First-principles data

1. ferroelectric orthorhombic HfO2, La_Hf center, μ_tot(q = +1) = 2 μB, μ_tot(q = 0) = 1 μB, q = 0 in a metastable atomic configuration: HISS (remark: the same atoms are lower as another defect; such barriers missed their lab check, and real ones can be far lower) classical hole capture barrier at charge 0 from the configuration coordinate diagram 0.01 eV, Marcus barrier for hole capture in charge state 0 0.03 eV
2. m-ZrO2, As_O center, O site surrounded by 3 Zr atoms averaging 2.09 Å away, m_tot(q = 0) = 1 μB, m_tot(q = -1) = 0 μB: DD-r2SCAN (remark: it has rearranged away from the named sites; one charge is never the lowest (negative U); such barriers missed their lab check, and real ones can be far lower) electron capture barrier Eb (classical, CCD, initial charge state q = 0) 0.50 eV, activation barrier for capture of an electron at charge 0, Marcus model 0.49 eV
3. Si2N2O in Cmc21, Sc on Si's site, net spin 1 μB at charge 0 and 0 μB at charge -1: HISS (remark: from an extrapolated curve; such barriers missed their lab check, and real ones can be far lower) classical hole capture barrier at charge -1 from the configuration coordinate diagram 0.02 eV
4. alpha-Al2O3 in R-3c, In_Al center, total spin moment of 1 μB in the -1 charge state and 0 μB in the -2 charge state: r²SCAN (remark: one charge is never the lowest (negative U); such barriers missed their lab check, and real ones can be far lower) electron capture barrier Eb (classical, CCD, initial charge state q = -1) 0.11 eV, activation barrier for capture of an electron at charge -1, Marcus model 0.11 eV
5. beta-Ga2O3 in C2/m, Mg_Ga-V_Ga complex, Ga site of CN 4 (mean Ga–O 1.84 Å) plus Ga site of CN 6 (mean Ga–O 2.00 Å), net spin 1 μB at charge +1, 2 μB at charge 0, metastable at charges +1 and 0: r²SCAN (remark: the same atoms are lower as another defect; may be a broken-symmetry spin state; one charge is never the lowest (negative U); the pair isn't bound at some charges; the carrier changes its orbital on the way; the host also self-traps holes; from an extrapolated curve; such barriers missed their lab check, and real ones can be far lower) classical hole capture barrier at charge 0 from the configuration coordinate diagram 0.08 eV, Marcus barrier for hole capture in charge state 0 0.09 eV
6. ordered Hf0.5Zr0.5O2 in Pc, La_Zr-V_O complex, O site, CN = 1 Hf + 2 Zr, ⟨d⟩ = 2.11 Å, M = 1 μB (q = 0) and 0 μB (q = -1): HISS (remark: such barriers missed their lab check, and real ones can be far lower) electron capture barrier Eb (classical, CCD, initial charge state q = 0) 0.05 eV, activation barrier for capture of an electron at charge 0, Marcus model 0.04 eV
7. monoclinic InGaZnO4 in P2/m, Sn_Ga-V_Ga complex, ordered cation arrangement, net magnetization 1 μB (q = +1), 2 μB (q = 0), local-minimum rather than ground-state structure for q = +1: DD-r2SCAN (remark: may be a broken-symmetry spin state; one charge is never the lowest (negative U); the spin is unsure; from an extrapolated curve; such barriers missed their lab check, and real ones can be far lower) classical hole capture barrier at charge 0 from the configuration coordinate diagram 0.01 eV
8. 4H-SiC in P63mc, B_C-Mg_Si complex, kk configuration on the C and Si sublattices, M = 0 μ_B (q = -1) and 1 μ_B (q = -2), metastable structure at q = -1: r²SCAN (remark: such barriers missed their lab check, and real ones can be far lower) electron capture barrier Eb (classical, CCD, initial charge state q = -1) 0.43 eV, activation barrier for capture of an electron at charge -1, Marcus model 0.50 eV, classical hole capture barrier at charge -2 from the configuration coordinate diagram 1.38 eV, Marcus barrier for hole capture in charge state -2 0.75 eV